Crystal	Space group	System	Theory	Lowest optical phonon at the zone centre (negative if imaginary) [cm⁻¹]
In2AlP2Sb	I-4m2	+1.5% biaxial strain in the (001) plane, other dimensions held	r²SCAN	51.11
BaAl2TiO6	P4/mmm	-	MACE-MPA-0+D3(BJ) (machine-learned potential)	-313.5